Formula	Case	Functional	Remark	Reaction energy relative to isolated adsorbed species, without coadsorbate interactions [eV]
dissociation of adsorbed HCO into adsorbed CH and O on O-precovered Mo(110) (10.7 O atoms per nm²)	1.12 nm² of surface per periodic cell	rev-vdW-DF2	not checked against measurements; the layer has a lower arrangement that the search missed	-1.40